Calculated properties

We ran hybrid DFT (HSE06) on the vacancy-Mg pair (VGa–MgGa) in wurtzite GaN (total magnetic moment 2 μB for q = 0 and 3 μB for q = -1, metastable configuration at q = 0) (remark: may be a broken-symmetry spin state; the spin is unsure; the carrier's state changes on the way, so the curve is extrapolated; the carrier changes its orbital on the way; such barriers missed their lab check, and real ones can be far lower) and found that its non-radiative electron-capture barrier by Marcus theory, starting from charge state 0 is 1.56 eV.
When a Tc-for-Zr substitution (TcZr) in monoclinic ZrO2 (N↑ − N↓ equivalent to 1 μB at q = -2 and 2 μB at q = -3) is calculated with hybrid DFT (HSE06) (remark: the spin is unsure; a lower electronic state was found; one charge is never the lowest (negative U); one vibration describes it poorly; from an extrapolated curve; such barriers missed their lab check, and real ones can be far lower), the non-radiative electron-capture barrier by Marcus theory, starting from charge state -2 is 0.36 eV.
We ran DD-r2SCAN on a vacancy on the Al sublattice (VAl) in rhombohedral perovskite LaAlO3 (N↑ − N↓ equivalent to 1 μB at q = 0 and 0 μB at q = -1) (remark: the same atoms are lower as another defect; one charge is never the lowest (negative U); the carrier changes its orbital on the way; such barriers missed their lab check, and real ones can be far lower) and found that its non-radiative electron-capture barrier by Marcus theory, starting from charge state 0 is 1.59 eV and its Marcus-theory energy barrier to hole capture, initial charge -1 is 0.00 eV.
We ran HISS on a Ge-for-Y substitution (GeY) in cubic Y2O3 in Ia-3, #206 (6-fold O-coordinated Y site, mean distance 2.28 Å, total magnetic moment 0 μB for q = -1 and 1 μB for q = -2, metastable configuration for q = -1) (remark: one vibration describes it poorly; the host also self-traps holes; from an extrapolated curve; such barriers missed their lab check, and real ones can be far lower) and found that its Marcus-theory energy barrier to hole capture, initial charge -2 is 2.27 eV.
When C on O's site next to interstitial H in HfZrO4 in Pc (on the O site with 2 Hf + 1 Zr neighbours at a mean 2.11 Å, net spin 1 μB at charge 0 and 0 μB at charge -1, in a metastable form at charge -1) is calculated with hybrid DFT (HSE06) (remark: one charge is never the lowest (negative U); the host also self-traps holes; such barriers missed their lab check, and real ones can be far lower), the Marcus-theory energy barrier to hole capture, initial charge -1 is 0.61 eV.
When Be on Ga's site next to a vacancy of As in zinc-blende GaAs in F-43m (net spin 0 μB at charge +2 and 1 μB at charge +1) is calculated with DFT (r2SCAN) (remark: one charge is never the lowest (negative U); such barriers missed their lab check, and real ones can be far lower), the non-radiative electron-capture barrier by Marcus theory, starting from charge state +2 is 0.07 eV, the E_b,p (classical, CC diagram, q = +1 before capture) is 0.02 eV and the Marcus-theory energy barrier to hole capture, initial charge +1 is 0.02 eV.
When the C-Pt pair (C_{i}–Pt_{Si}) in diamond cubic Si (total magnetic moment 1 μB for q = +1 and 0 μB for q = 0, metastable configuration at q = 0) is calculated with DD-r2SCAN (remark: the same atoms are lower as another defect; a lower electronic state was found; such barriers missed their lab check, and real ones can be far lower), the non-radiative electron-capture barrier by Marcus theory, starting from charge state +1 is 1.29 eV, the E_b,p (classical, CC diagram, q = 0 before capture) is 0.35 eV and the Marcus-theory energy barrier to hole capture, initial charge 0 is 0.33 eV.
We ran HISS on the vacancy-C pair (VO–CO) in alpha-quartz SiO2 (N↑ − N↓ equivalent to 2 μB at q = 0 and 1 μB at q = -1) (remark: the spin is unsure; such barriers missed their lab check, and real ones can be far lower) and found that its non-radiative electron-capture barrier by Marcus theory, starting from charge state 0 is 1.30 eV.
When B on C's site next to a vacancy of Si in 4H-SiC in P63mc (on the hexagonal site of Si and the quasi-cubic site of C, net spin 2 μB at charge -1 and 1 μB at charge -2) is calculated with HISS (remark: the same atoms are lower as another defect; such barriers missed their lab check, and real ones can be far lower), the non-radiative electron-capture barrier by Marcus theory, starting from charge state -1 is 0.15 eV.
We ran DFT (r2SCAN) on a N-for-O substitution (NO) in quartz-type GeO2 (total magnetic moment 1 μB for q = +2 and 2 μB for q = +1, metastable configuration at q = +1) (remark: it has rearranged away from the named sites; the same atoms are lower as another defect; a lower electronic state was found; the carrier changes its orbital on the way; such barriers missed their lab check, and real ones can be far lower) and found that its non-radiative electron-capture barrier by Marcus theory, starting from charge state +2 is 0.10 eV, its E_b,p (classical, CC diagram, q = +1 before capture) is 0.00 eV and its Marcus-theory energy barrier to hole capture, initial charge +1 is 0.00 eV.
When a C-for-S substitution (CS) in molybdenite (MoS2) in P63/mmc, #194 (N↑ − N↓ equivalent to 0 μB at q = 0 and 1 μB at q = -1) is calculated with DD-r2SCAN (remark: such barriers missed their lab check, and real ones can be far lower), the non-radiative electron-capture barrier by Marcus theory, starting from charge state 0 is 1.06 eV and the Marcus-theory energy barrier to hole capture, initial charge -1 is 0.35 eV.
We ran HISS on the H-F pair (H_{i}–F_{i}) in bixbyite In2O3 (N↑ − N↓ equivalent to 1 μB at q = +1 and 0 μB at q = 0) (remark: from an extrapolated curve; such barriers missed their lab check, and real ones can be far lower) and found that its non-radiative electron-capture barrier by Marcus theory, starting from charge state +1 is 0.66 eV.
We ran DD-r2SCAN on the H interstitial (H_{i}) in zinc-blende GaP (total magnetic moment 1 μB for q = 0 and 0 μB for q = -1, metastable configuration at q = 0) (remark: one charge is never the lowest (negative U); other motions may carry the capture; such barriers missed their lab check, and real ones can be far lower) and found that its non-radiative electron-capture barrier by Marcus theory, starting from charge state 0 is 0.60 eV.
When an Au-for-Mg substitution (AuMg) in MgO in Fm-3m, #225 (N↑ − N↓ equivalent to 2 μB at q = +1 and 1 μB at q = 0) is calculated with HISS (remark: the spin is unsure; the carrier changes its orbital on the way; such barriers missed their lab check, and real ones can be far lower), the non-radiative electron-capture barrier by Marcus theory, starting from charge state +1 is 2.08 eV, the E_b,p (classical, CC diagram, q = 0 before capture) is 0.55 eV and the Marcus-theory energy barrier to hole capture, initial charge 0 is 0.40 eV.
We ran HISS on a Ge-for-Zn substitution (GeZn) in zinc-blende ZnTe (N↑ − N↓ equivalent to 0 μB at q = +2 and 1 μB at q = +1) (remark: such barriers missed their lab check, and real ones can be far lower) and found that its non-radiative electron-capture barrier by Marcus theory, starting from charge state +2 is 1.65 eV, its E_b,p (classical, CC diagram, q = +1 before capture) is 0.12 eV and its Marcus-theory energy barrier to hole capture, initial charge +1 is 0.09 eV.
We ran DD-r2SCAN on a N-for-O substitution (NO) in ferroelectric orthorhombic HfO2 (3-coordinate O site, mean O–Hf bond length 2.10 Å, spin-only moments 0 μB (charge +3) and 1 μB (charge +2)) (remark: it has rearranged away from the named sites; a lower electronic state was found; the carrier changes its orbital on the way; one vibration describes it poorly; such barriers missed their lab check, and real ones can be far lower) and found that its non-radiative electron-capture barrier by Marcus theory, starting from charge state +3 is 0.26 eV, its E_b,p (classical, CC diagram, q = +2 before capture) is 0.14 eV and its Marcus-theory energy barrier to hole capture, initial charge +2 is 0.16 eV.
When a Na-for-Al substitution (NaAl) in α-Al2O3 in R-3c, #167 (N↑ − N↓ equivalent to 3 μB at q = +1 and 2 μB at q = 0) is calculated with DD-r2SCAN (remark: the spin is unsure; such barriers missed their lab check, and real ones can be far lower), the Marcus-theory energy barrier to hole capture, initial charge 0 is 0.01 eV.
We ran DFT (r2SCAN) on the C-C pair (CSi–CSi) in beta-Si3N4 (total magnetic moment 1 μB for q = -1 and 0 μB for q = -2, metastable configuration at q = -1) (remark: one charge is never the lowest (negative U); from an extrapolated curve; such barriers missed their lab check, and real ones can be far lower) and found that its Marcus-theory energy barrier to hole capture, initial charge -2 is 0.09 eV.
When C on O's site in hexagonal La2O3 in P-3m1 (net spin 0 μB at charge +4 and 1 μB at charge +3, in a metastable form at charge +3) is calculated with HISS (remark: it has rearranged away from the named sites; one charge is never the lowest (negative U); such barriers missed their lab check, and real ones can be far lower), the non-radiative electron-capture barrier by Marcus theory, starting from charge state +4 is 0.05 eV.
When a K-for-Al substitution (KAl) in wurtzite AlN in P63mc, #186 (N↑ − N↓ equivalent to 0 μB at q = 0 and 1 μB at q = -1) is calculated with hybrid DFT (HSE06) (remark: the spin is unsure; may be a broken-symmetry spin state; the carrier changes its orbital on the way; such barriers missed their lab check, and real ones can be far lower), the Marcus-theory energy barrier to hole capture, initial charge -1 is 0.25 eV.
When the vacancy-Mg pair (VGa–MgGa) in beta-Ga2O3 (on the 4-fold O-coordinated Ga site (mean Ga–O 1.84 Å) and the 6-fold O-coordinated Ga site (mean Ga–O 2.00 Å), magnetic moment 1 μB in the +1 charge state and 2 μB in the 0 state, metastable configuration for charges +1 and 0) is calculated with DD-r2SCAN (remark: the same atoms are lower as another defect; may be a broken-symmetry spin state; one charge is never the lowest (negative U); the pair isn't bound at some charges; the carrier's state changes on the way, so the curve is extrapolated; such barriers missed their lab check, and real ones can be far lower), the non-radiative electron-capture barrier by Marcus theory, starting from charge state +1 is 1.05 eV.
We ran DD-r2SCAN on a vacancy of S in zinc-blende ZnS in F-43m (net spin 0 μB at charge +2 and 1 μB at charge +1) (remark: one charge is never the lowest (negative U); such barriers missed their lab check, and real ones can be far lower) and found that its non-radiative electron-capture barrier by Marcus theory, starting from charge state +2 is 0.09 eV, its E_b,p (classical, CC diagram, q = +1 before capture) is 0.33 eV and its Marcus-theory energy barrier to hole capture, initial charge +1 is 0.40 eV.
When a vacancy on the W sublattice (VW) in 2H-WS2 in P63/mmc, #194 (N↑ − N↓ equivalent to 0 μB at q = 0 and 1 μB at q = -1) is calculated with DD-r2SCAN (remark: the carrier changes its orbital on the way; such barriers missed their lab check, and real ones can be far lower), the Marcus-theory energy barrier to hole capture, initial charge -1 is 0.12 eV.
We ran hybrid DFT (HSE06) on Mo on Ti's site in rutile TiO2 in P42/mnm (net spin 2 μB at charge 0 and 3 μB at charge -1, in a metastable form at charge 0) (remark: the carrier changes its orbital on the way; depends on the cell's size; the host also self-traps holes; such barriers missed their lab check, and real ones can be far lower) and found that its Marcus-theory energy barrier to hole capture, initial charge -1 is 1.49 eV.
We ran DFT (r2SCAN) on a divacancy (V2) (VC–VC) in cubic diamond (C) (N↑ − N↓ equivalent to 1 μB at q = +1 and 2 μB at q = 0) (remark: the spin is unsure; a real capture probably passes through an excited state; such barriers missed their lab check, and real ones can be far lower) and found that its Marcus-theory energy barrier to hole capture, initial charge 0 is 0.61 eV.
When Zn on Hf's site in HfSiO4 in I41/amd (net spin 1 μB at charge -1 and 0 μB at charge -2) is calculated with HISS (remark: one charge is never the lowest (negative U); the carrier changes its orbital on the way; such barriers missed their lab check, and real ones can be far lower), the Marcus-theory energy barrier to hole capture, initial charge -2 is 0.01 eV.
We ran HISS on Tc on Ti's site in tetragonal SrTiO3 in I4/mcm (net spin 3 μB at charge 0 and 2 μB at charge -1) (remark: depends on the cell's size; may include a distortion of the host itself; from an extrapolated curve; such barriers missed their lab check, and real ones can be far lower) and found that its non-radiative electron-capture barrier by Marcus theory, starting from charge state 0 is 0.10 eV.
When interstitial H in CaF2 in Fm-3m (net spin 0 μB at charge +1 and 1 μB at charge 0) is calculated with HISS (remark: one charge is never the lowest (negative U); one vibration describes it poorly; other motions may carry the capture; from an extrapolated curve; such barriers missed their lab check, and real ones can be far lower), the Marcus-theory energy barrier to hole capture, initial charge 0 is 0.00 eV.
We ran hybrid DFT (HSE06) on a N-on-B antisite defect (NB) in hexagonal BN (N↑ − N↓ equivalent to 0 μB at q = 0 and 1 μB at q = -1) (remark: a lower electronic state was found; the same atoms are lower as another defect; one vibration describes it poorly; from an extrapolated curve; such barriers missed their lab check, and real ones can be far lower) and found that its non-radiative electron-capture barrier by Marcus theory, starting from charge state 0 is 0.40 eV.
When a vanadium-for-Al substitution in cubic AlAs (N↑ − N↓ equivalent to 2 μB at q = 0 and 3 μB at q = -1) is calculated with DFT (r2SCAN) (remark: such barriers missed their lab check, and real ones can be far lower), the non-radiative electron-capture barrier by Marcus theory, starting from charge state 0 is 0.00 eV.